Computed values

| formula | symmetry | case | method | remark | magnetic moment per atom [Bohr magnetons per atom] |
|---|---|---|---|---|---|
| (110) MnFe2Ni surface | P4mm, #99 | 6.9 Å film | DFT-PBEsol | doubtful | 1.3 |